First-principles data

With hybrid DFT (HSE06), we obtain for a (010) slab of RbCl2F (Cm) (t_film = 4.6 Å) an electron affinity of 2.69 eV. Calculations on Cd3Zn3SSe5 (P3m1) with DFT (r2SCAN) yield a lattice constant a of 4.119 Å and a lattice constant c of 20.56 Å. With r²SCAN+SOC, we obtain for a (101) slab of Sc3Pt2In (P4/mmm) (t_film = 9.4 Å) (remark: doubtful: it includes the strain energy of another functional's geometry) a surface energy of 1.58 J/m2. Calculations on the (001) surface of MgAg3ZnGa (P21/m) (8.9 Å film) with hybrid DFT (HSE06) yield a density of states within about 0.2 eV of the Fermi level of 0.232 states/eV per atom. With PET-OMat-S (machine-learned potential), we obtain for Ta_Ti (next to 2 Al and 10 Ti) in Ti8Al (I4/mmm) (substituted fraction x = 1/24) a substitution energy of 0.15 eV. With DFT-PBEsol, we obtain for a (110) surface slab of TiNb (slab thickness of about 14 Å) a work function of 4.61 eV. Calculations on a (110) slab of rutile-type molybdenum(IV) oxide (t_film = 10.4 Å) with SCAN+rVV10 (remark: doubtful: it includes the strain energy of another functional's geometry) yield a surface energy of 1.91 J/m2. With DFT-PBEsol, we obtain for the (001) surface of CsC2N5 (C2/c) (12.0 Å film) a surface energy of 0.05 J/m2. Calculations on Sn_Si (q = 0) (site 4 of 5) in Sn2Si5C (Pm) (simulation box of 32 atoms) with r²SCAN+SOC yield a density of states within about 0.4 eV of the Fermi level of 0.208 states/eV per atom. Calculations on Cs2Fe2TeI7 (P1) (dopants on nearby sites) with r²SCANh (remark: not the ground state) yield a calculated widest gap near the Fermi level of 1.357 eV, a calculated gap between filled and empty levels of 1.357 eV, a net spin moment of the cell of 20 μB and a largest spin moment on one atom of 3.846 μB. Calculations on Hf3SiO8 (P-43m) with r²SCANh yield a calculated widest gap near the Fermi level of 5.684 eV and a calculated gap between filled and empty levels of 5.684 eV. With hybrid DFT (HSE06), we obtain for the (100) surface of Y2RhNiAl (Imm2) (4.1 Å film) a calculated band gap of 0.00 eV. With DFT (LDA), we obtain for a (11-20) slab of V4AlC2P (P-6m2) (t_film = 5.9 Å) a calculated band gap of 0.00 eV. With SOGGA, we obtain for a (100) slab of Ga5PAs2Sb2 (I-4m2) (t_film = 8.2 Å) (remark: doubtful: it includes the strain energy of another functional's geometry) a surface energy of 0.63 J/m2. Calculations on the (11-20) surface of AcScTeO6 (P312) (5.4 Å film) with EV93 yield an electron affinity of 3.44 eV. Calculations on Ti4SiC2 (Cmcm) with hybrid DFT (HSE06) yield a calculated band gap of 0.00 eV. With sX-LDA, we obtain for a (100) slab of In2Ga2S5Se (C2) (t_film = 18.6 Å) (remark: doubtful: the cells may differ in a second way, such as a distortion that only some of them made, so their differences needn't come from the stated change) an electron affinity of 5.19 eV. Calculations on NbMo2Rh (Ama2) with hybrid DFT (HSE06) yield a density of states within about 0.4 eV of the Fermi level of 0.829 states/eV per atom. With hybrid DFT (HSE06), we obtain for a (10-10) slab of WMoC (P-3m1) (t_film = 5.3 Å) (remark: doubtful: it includes the strain energy of another functional's geometry) a surface energy of 3.21 J/m2. Calculations on Ta5WAu2 (P-4m2) with HSE12 yield a calculated band gap of 0.00 eV. With hybrid DFT (HSE06), we obtain for the (11-20) surface of Nb4AlSiC2 (P-6m2) (4.7 Å film) a density of states within about 0.2 eV of the Fermi level of 0.310 states/eV per atom. Calculations on a neutral Sb interstitial in Ba5Sb3 (P63/mcm) (32-atom cell, Sb-rich) with hybrid DFT (HSE06) (remark: doubtful: it includes the strain energy of another functional's geometry) yield a formation energy of -1.70 eV. With DFT-PBEsol, we obtain for O_i (q = 0) in Au5Ag (Amm2) (simulation box of 36 atoms) a density of states within about 0.4 eV of the Fermi level of 0.305 states/eV per atom. Calculations on H_i (q = 0) in La3AlO (Pm-3m) (simulation box of 40 atoms) with hybrid DFT (HSE06) yield a density of states within about 0.4 eV of the Fermi level of 0.495 states/eV per atom. With DFT (r2SCAN), we obtain for a (110) slab of MgHf2Ir3 (P4/mmm) (t_film = 4.4 Å) a density of states within about 0.2 eV of the Fermi level of 0.551 states/eV per atom. Calculations on the (100) surface of BeHg3S4 (I-42m) (11.2 Å film) with N12 yield a calculated band gap of 0.88 eV. Calculations on a (100) slab of CsCo2S2 (I4/mmm) (t_film = 3.7 Å) with DFT (r2SCAN) yield a density of states within about 0.2 eV of the Fermi level of 0.714 states/eV per atom, a spin polarisation near the Fermi level of -55.18 % and a largest spin moment on one atom of 1.289 μB. Calculations on Nb_W (q = 0) (next to 2 Nb and 6 W) in NbW5Mo2 (C2/m) (vs. pure elements, 24 atoms/cell) with hybrid DFT (HSE06) (remark: doubtful: it includes the strain energy of another functional's geometry) yield a formation energy of -0.21 eV. With DFT (r2SCAN), we obtain for a (110) slab of ZrPd2In (P4/mmm) (t_film = 9.6 Å) a mean distance to the nearest neighbour of 2.745 Å, a distance between the film's outermost nuclei of 7.444 Å and a shortest distance between two atoms of 2.675 Å. With HISS, we obtain for a (110) slab of Na5Cl4Br (C2/m) (t_film = 11.4 Å) a calculated smallest direct gap of 6.158 eV. Calculations on V10Co (C2/m) with DFT (r2SCAN) yield a shortest distance between two atoms of 2.476 Å. Calculations on Hf3ZrN (Pm-3m) with DFT-PBEsol yield a density of states within about 0.4 eV of the Fermi level of 0.818 states/eV per atom.